Simulation summary

NaIrF6 (#148) by BLYP -> DOS near EF (about ±0.2 eV) 0.939 states/eV per atom, spin polarisation in the vicinity of the Fermi level -100 %, largest local magnetic moment (spin contribution) 1.190 Bohr magnetons
ScHfS (#129) by HISS -> DOS near EF (about ±0.2 eV) 0.525 states/eV per atom